Calculated properties

[r2SCAN+rVV10] α-cristobalite SiO2(101) with a single-silanol density of 4.9 nm⁻², gain peak (mostly the O-H stretch of OH bonded to Ru) in the infrared difference spectrum (after less before, reacting groups only, field normal to the surface, 20 cm-1 line width) of the step O-Ru(C5H5)* + H2O + H2O → O-Ru(OH)* + CpH + H2O (earlier: RuCp2 binds at O-H and loses Cp as CpH), 1.6 nm² per periodic cell (remark: not checked against measurements; the product may have lower forms): increase in IIR per cell, reported as one line of the same peak amplitude = 11 km/mol
[r2SCAN+rVV10] H-terminated Si(001)-(2×1), gain peak (mostly the scissor of BH2 bonded to two Si) in the infrared difference spectrum (after less before, reacting groups only, field normal to the surface, 20 cm-1 line width) of the step BH3(g) + H* → BH2* + H2(g) (at a surface Si atom), 2.4 nm² per periodic cell (remark: not checked against measurements; other bonds also changed, which the equation doesn't show; the product may have lower forms): increase in IIR per cell, reported as one line of the same peak amplitude = 4.6 km/mol